Formula & Functional & Remark & Activation enthalpy at 298 K relative to the separated reactants on the singlet surface [kJ mol⁻¹] \\
\hline
the gas-phase protolysis ZrF4 + CH3OH → Zr(CH3O)F3 + HF & ωB97M-V//ωB97X-D3(BJ) & this method missed its lab check on activation energies; the saddle lies below the separated products & -6.1 \\